First-principles data

At the r2SCAN level, Pd5Al in C2/m shows a density of 10.57 g/cm³, a mean distance to the nearest neighbour of 2.721 Å, a lattice constant a of 4.734 Å, a lattice constant b of 8.316 Å, a lattice constant c of 4.706 Å and a β of the conventional cell of 108.6 °. At the r2SCAN level, Cs2CdH4 in I4/mmm shows a density of 4.432 g/cm³, a mean distance to the nearest neighbour of 2.330 Å, a lattice constant a of 4.404 Å, a lattice constant c of 14.77 Å and a mean distance from the Cd site to its 6 nearest neighbours of 2.114 Å.